Computed values

Nb<sub>2</sub>B<sub>3</sub> (space group Cmcm), r2SCAN cell and atomic positions, with b > a > c by r2SCAN + Boltzmann transport with a constant mean free path (remark: this method missed its lab check; the bands' parts of the mean Hall coefficient nearly cancel, so unequal scattering could change even its sign) → apparent carrier density from the size of the mean Hall coefficient at 295 K 13.7 ×10²² cm⁻³, Hall mobility at 295 K per nm of mean free path 0.421 cm²/(V s)
bixbyite In2O3 (space group Ia-3), interstitial H next to interstitial O, charge -1, atom: O with 4 In at 2.03 to 2.53 Å and 1 O at 2.44 Å, 2.4 Å from the defect by HSE06 ΔSCF on r2SCAN geometries (remark: such values missed their lab check) → core-level O 1s binding-energy shift (relative to the perfect crystal) -1.09 eV
a-In-Zn-O (cation ratio In:Zn = 5:1), In atom (bonded to 5 O; to 6 O without the defect; 2.50 Å from the defect) at an O vacancy (charge +2; the missing O was bonded to 4 In; nearest metals In at 2.3 Å, In at 2.5 Å, In at 2.6 Å, In at 2.7 Å and Zn at 3.2 Å) by HSE06 on r2SCAN geometries (remark: such values missed their lab check, which had only other elements; a learned potential made the glass) → quadrupole coupling C_Q of ¹¹⁵In -135 MHz
H2S adsorbed on bare anatase TiO2(101), coverage 0.86 per nm², intact by rev-vdW-DF2//r2SCAN+rVV10 (remark: not checked against measurements) → adsorption energy (negative if bound) -0.66 eV
bare Ru(0001), MoO2Cl2 adsorbed on a full inhibitor layer of butylphosphonic acid (bound by BuPO3H2 → PC4H10O3* + ½ H2; 5.7 per nm²), 1.57 nm² cell by transition-state theory on rev-vdW-DF2//r2SCAN+rVV10 (remark: not checked against measurements; the adsorbed precursor is ionized, so this holds only at about one per cell; the reference layer relaxed to a lower form; with estimated vibrations) → Arrhenius activation energy of molecular desorption (400 °C) 0.71 eV, log10 of the rate constant of molecular desorption in s⁻¹ (250 °C) 9.5, log10 of the rate constant of molecular desorption in s⁻¹ (400 °C) 11.1, log10 of the rate constant of molecular desorption in s⁻¹ (550 °C) 12.1
otherwise clean silicon(001)-2×1, strained by +3.0% in-plane, reaction SiH2Cl* → SiH2* + Cl* (decomposition of an adsorbed fragment; the group's Cl moves to a surface Si atom that is three or more bonds from its site, and its Si atom bonds to a surface Si atom that is two bonds from its site) at the two atoms of one dimer (Si-SiH2Cl and Si-Cl), surface supercell of 2.51 nm² by RPBE//r2SCAN+rVV10 (remark: r2SCAN+rVV10 missed its lab check on barriers; a bare dimer is flat rather than buckled in some state; its electronic state is in doubt; on this stretched face a flat dimer may be lower; the path was followed in a higher electronic state) → reverse barrier 1.12 eV
short-circuited Co(0001)/Pca2_1-Hf<sub>0.5</sub>Zr<sub>0.5</sub>O<sub>2</sub>(111)/Co(0001) heterostructure, 6 cation monolayers, chemically ordered, hcp Co epitaxially strained to the ferroelectric, atomically sharp interfaces, monodomain, P referenced to the Fm-3m fluorite phase by RPBE on r2SCAN+rVV10 geometries (remark: not checked against measurements) → out-of-plane electric field in the film (negative if it opposes the polarization) -0.1 MV/cm
C at the Σ7 symmetric tilt grain boundary of bcc W with boundary plane (321) and tilt axis [-111], ground-state solute position, one solute per 0.94 nm² of boundary by DFT (r2SCAN) → shortest C-W distance from the solute 2.08 Å, Bader charge of the C solute -1.52 e, Voronoi volume of the C solute 11.9 Å³
a Si dangling bond (backed by three Si) with added Cl near the interface of Al2O3 on Si(001), 0.9 Å into the Si from interface 1, the upper (001) face of Si against Al2O3 by DFT (r2SCAN) (remark: one site in one model; one charge is only metastable; a lower structure may be missing; the passivant doesn't stay bonded at the defect; the defect moves or rebonds away from this site; the same calculation in HSE06 missed its lab check) → transition level above valence band of Si (-1/-2) 1.02 eV
*Al(C<sub>2</sub>H<sub>5</sub>)<sub>3</sub>Cl + *RuCl(CO)<sub>3</sub> → *Al(C<sub>2</sub>H<sub>5</sub>)<sub>2</sub>Cl + *Ru(C<sub>2</sub>H<sub>5</sub>)Cl(CO)<sub>3</sub> on Al-terminated RuAl(100) by harmonic transition-state theory on RPBE//rev-vdW-DF2 (remark: the barrier may be too low, as DFT didn't follow the whole path; the barrier may be far too high, as the path may not begin at the reactant's lowest pose; an earlier saddle may be higher) → log10 of the backward rate constant in s⁻¹ (300 °C, per site at unit coverages) -2.9
a-Al<sub>2</sub>O<sub>3</sub> with an OH site density of 7.2 sites/nm², reaction [CH3O3S]* + MoO2Cl2 → Cl* + [CH3O3S]MoO2Cl at a full inhibitor layer of methanesulfonic acid (bound by MeSO3H + OH* → CH3SO3* + H2O; 3.6 per nm²), less one molecule per cell,, at a gas pressure of 10 Pa, in a 1.11 nm² simulation cell by transition-state theory on HSE06-D3(BJ)//r2SCAN+rVV10 (remark: not checked against measurements; one patch of a glass that a learned potential made; the slab has a lower form; with estimated vibrations) → log10 of the rate constant of the reaction from the adsorbed state in s⁻¹ (400 °C) -0.7
Be-doped anatase TiO<sub>2</sub> with 1 Be substituting for Ti and 1 oxygen vacancy per 16 formula units, minimum-energy configuration among those examined, no residual stress, sp. gr. P1, anatase parent-cell axes (a ≤ b), monodomain at constant strain and 0 K by DFT (LDA) (remark: the same calculation in r2SCAN+rVV10 missed its lab check; the cell is polar, so this may be a frozen ferroelectric's response) → permittivity between fields of ±1 MV/cm (along b) 42.3, polarization induced by 1 MV/cm (along b, in the stiffer sense) 3.65 μC/cm², energy density stored at 1 MV/cm (along b, in the stiffer sense) 1.82 J/cm³, polarization induced by 1 MV/cm (along b, in the softer sense) 3.67 μC/cm², energy density stored at 1 MV/cm (along b, in the softer sense) 1.83 J/cm³
AlCl3 adsorbed on α-quartz SiO2(10-10) with 7.6 vicinal silanols per nm², coverage 0.76 per nm², intact by r2SCAN+rVV10 (remark: this method missed its lab check) → adsorption energy (against half a free Al2Cl6 molecule) -1.07 eV
amorphous In-Ga-Zn-O (In:Ga:Zn = 1:3:6), Zn atom (bonded to 5 O; 2.40 Å from the defect) at interstitial H (charge +1; as a hydroxyl; nearest metals Zn at 2.2 Å, Zn at 2.4 Å, Zn at 2.4 Å, Ga at 2.6 Å and Zn at 2.8 Å) by DFT (r2SCAN) (remark: not checked against measurements; a learned potential made the glass; includes a lasting rearrangement of the glass; without the cell's charged background, about 0.2 eV higher per unit of positive charge; with the core hole its sign may differ) → initial-state Zn 1s binding-energy shift (relative to its element's mean in the defect-free film) -0.09 eV, initial-state Zn 1s binding-energy shift (relative to the same atom without the defect) 0.27 eV
porous organosilicate glass (SiCOH) with two methyl groups to three Si (modelled as Si27C18O45H54), reaction Si-O + HCl → Si-Cl + H-O of one molecule with one Si-O bond, lowest found in a search over such bonds by PBE0-D3(BJ) on r2SCAN+rVV10 geometries (remark: barely checked against measurements; the glass is a bond-switching model; probably about 0.2 eV too low, to judge by coupled cluster on molecules; a higher saddle may lie on the way) → transition-state energy (relative to the free gas and the empty glass) 0.85 eV
Cu native-oxide surrogate, Cu<sub>2</sub>O(100) with 5.6 bridging OH per square nanometer, reaction Ru(EtCp)2 → C14H17Ru* + H* (by C-H scission, and then H2O leaves to the gas; Ru(EtCp)2 = bis(ethylcyclopentadienyl)ruthenium) at a full inhibitor layer of (dimethylamino)trimethylsilane (bound by SiMe3(NMe2) + H* → SiC3H9* + C2H7N; 2.8 per nm²), less one molecule per cell,, supercell area of 1.43 nm² by optB88-vdW//r2SCAN+rVV10 (remark: not checked against measurements) → reaction energy (from the separated reactants to the adsorbed products) 0.19 eV, reaction energy (from the separated reactants to the separated products) 0.85 eV
ZrF<sub>4</sub> bulk (space group C2/c), etch reaction ZrF4(s) + 4 CH4(g) → Zr(CH3)4(g) + 4 HF(g) by rev-vdW-DF2//r2SCAN+rVV10 (remark: only r2SCAN+rVV10 has a lab check's verdict) → overall reaction energy per atom removed 11.71 eV
the gas-phase reaction SeH(OEt) → Se + EtOH by CCSD(T)//PBE0-D3(BJ) (remark: not checked against measurements) → reaction enthalpy at 298 K 89.8 kJ/mol
2H-aluminium nitride, nitrogen vacancy defect complexed with substitutional oxygen on the nitrogen site, charge -2, atom: O with 3 Al at 1.80 to 1.90 Å, part of the defect by HSE06 ΔSCF on r2SCAN geometries (remark: such values missed their lab check) → core-level O 1s binding-energy shift (relative to O on N's site at charge +1) -2.85 eV
otherwise H-passivated Ge(001)-2×1 surface, reaction Ge2H6(g) → GeH3* + GeH3* (dissociative adsorption; GeH3 goes to the Sn atom and GeH3 to the Ge atom) at the two atoms of one dimer (bare Ge and bare Sn), surface supercell of 2.56 nm² by transition-state theory on HSE06-D3(BJ)//r2SCAN+rVV10 with a ωB97M-V cluster correction (remark: r2SCAN+rVV10 missed its lab check on barriers; a lower path may exist) → log10 of the rate of crossing the barrier in s⁻¹ (from the gas at 1 Torr, per free site, 300 °C) -4.8, log10 of the rate of crossing the barrier in s⁻¹ (from the gas at 1 Torr, per free site, 400 °C) -3.8, log10 of the rate of crossing the barrier in s⁻¹ (from the gas at 1 Torr, per free site, 500 °C) -3.0, log10 of the rate constant of crossing the barrier in s⁻¹ (from the adsorbed state, 300 °C) 0.9, log10 of the rate constant of crossing the barrier in s⁻¹ (from the adsorbed state, 400 °C) 2.7, log10 of the rate constant of crossing the barrier in s⁻¹ (from the adsorbed state, 500 °C) 4.0
amorphous Si4O5N2, reaction Si-O + NH3 → Si-NH2 + H-O of one molecule with one Si-O bond, at one 1.65 Å bond picked for a low transition state, with the attacked Si bonded to 2 O and 2 N, and the leaving O to 2 Si at an angle of 91° to the bond by transition-state theory on r2SCAN+rVV10 (remark: not checked against measurements; a learned potential made the glass; no tunnelling or back reaction) → log10 of the prefactor in s⁻¹ (including the zero-point term, 900 °C) 13.7
isolated P⁰–Hf⁰ atom pair, lowest-lying state found, central collision (b = 0), energy in the centre-of-mass frame by scalar-relativistic MP2 (remark: not checked against measurements; lacks spin-orbit coupling, which matters here; less sure, as one determinant describes the pair poorly) → distance of closest approach (at 30 eV) 1.306 Å
gaseous AlCl3(CO)⁺, doublet, cation of: carbonyltrichloroaluminium by ωB97X-D3(BJ) → shortest Al-Cl distance (center to ligand) 2.025 Å, longest Al-Cl distance (center to ligand) 2.149 Å, Al-C distance 2.146 Å, smallest C-Al-Cl angle 103 degrees, largest C-Al-Cl angle 105 degrees, smallest Cl-Al-Cl angle 77 degrees
amorphous In-Ga-Zn-O (In:Ga:Zn = 2:1:2), O atom (bonded to 1 In, 1 Ga and 1 Zn; 3.27 Å from the defect) at an O vacancy (charge +2; the missing O was bonded to 2 Ga and 1 Zn; nearest metals Zn at 2.1 Å, Ga at 2.3 Å, Ga at 2.8 Å, Zn at 3.1 Å and In at 3.1 Å) by LAK on r2SCAN geometries (remark: such values missed their lab check; a learned potential made the glass) → quadrupole coupling C_Q of ¹⁷O 3.67 MHz
W vacancy on Si-terminated W5Si3-type W5Si3(110), surface atoms displaced to the lowest-energy structure found in the as-cut cell by RPBE (remark: the same calculation in r2SCAN missed its lab check on pure metals' adatoms; a lower path may exist) → migration barrier (across [001]) 4.28 eV, activation energy of diffusion, formation plus migration (across [001], stoichiometric crystal at 300 °C) 5.76 eV
isolated N⁰–In⁰ atom pair, lowest-energy state found, μ > 0 for In(δ+) polarity by scalar-relativistic r2SCAN → dipole moment (1 Å apart) 0.35 D, dipole moment (1.1 Å apart) 1.15 D, dipole moment (1.2 Å apart) 1.92 D, dipole moment (1.3 Å apart) 2.62 D, dipole moment (1.4 Å apart) 3.22 D, dipole moment (1.5 Å apart) 3.72 D
vitreous GeS<sub>2</sub>, reaction S-S + HF → S-F + H-S of one molecule with one S-S bond, at one 2.05 Å bond picked as typical, with the attacked S bonded to 1 S and 1 Ge, and the leaving S to 2 S at an angle of 107° to the bond by r2SCAN+rVV10 (remark: not checked against measurements; a learned potential made the glass) → energy of the molecule beside the bond before it reacts (relative to the free gas and the empty glass) -0.36 eV
amorphous In-Ga-Zn-O (In:Ga:Zn = 2:3:1), Ga atom (neighbours O at 1.82, 1.84, 1.86 and 1.89 Å; nearest metal Zn at 2.87 Å; 2.94 Å from the defect) at interstitial H (charge +1; as a hydroxyl; nearest metals Ga at 2.4 Å, Ga at 2.7 Å, In at 2.7 Å, Zn at 2.8 Å and Ga at 2.9 Å) by LAK on r2SCAN geometries (remark: such values missed their lab check; a learned potential made the glass) → quadrupole coupling C_Q of ⁷¹Ga 18.4 MHz, field-gradient asymmetry η 0.77
amorphous In-Ga-Zn oxide (In:Ga:Zn = 2:1:1), O atom (bonded to 1 In and 2 Ga; 2.85 Å from the defect) at an O vacancy (charge 0; the missing O was bonded to 1 In, 1 Ga and 1 Zn; nearest metals Ga at 1.4 Å, In at 1.8 Å, Zn at 2.0 Å, In at 3.6 Å and In at 3.8 Å) by DFT (r2SCAN) (remark: such values missed their lab check; a learned potential made the glass) → quadrupole coupling C_Q of ¹⁷O 4.96 MHz, field-gradient asymmetry η 0.45
bond-breaking step that turns adsorbed COH into adsorbed CO plus hydrogen adatom on Co/Si-terminated CoSi(100) by RPBE//rev-vdW-DF2 (remark: not checked against measurements) → reaction energy (each species adsorbed separately) -1.79 eV
rupture by HF in an aqueous medium of the silicon-silicon bond in the Si(GeH<sub>3</sub>)<sub>2</sub>(OH)-SiH<sub>3</sub> cluster used to model SiGe, plus 3 explicit H2O, etchant conc. 1 M, proceeding associatively on a path other than the lowest found by LC-ωPBE-D3(BJ)/SMD//B3LYP-D4 (remark: this method missed its lab check) → Gibbs energy barrier at 25 °C (largest rise from the reactants or any minimum reached first) 111.2 kJ/mol
Y-doped wurtzite Al<sub>0.67</sub>Sc<sub>0.33</sub>N with Y on 16.7% of cation sites, (0001) film, +3% biaxial strain, one Al<sub>24</sub>Sc<sub>16</sub>Y<sub>8</sub>N<sub>48</sub> SQS by DFT (PBEsol) (remark: not checked against measurements; functionals disagree widely) → static permittivity perpendicular to c (at fixed strain) 11.93, static permittivity along c (at fixed strain) 29.40